Computed values

regular Al-O bond near the interface of Al2O3 on Ge(001), 0.9 Å into the amorphous Al2O3 from interface 1, the upper (001) face of Ge against Al2O3, total charge 0, reaction: Al-O + HF → Al-F + H-O / RPBE (remark: one path at one site in one model; the end is hardly a minimum; not checked against measurements) / energy of the reaction-path end point relative to the neutral site and HF at infinite separation: 1.12 eV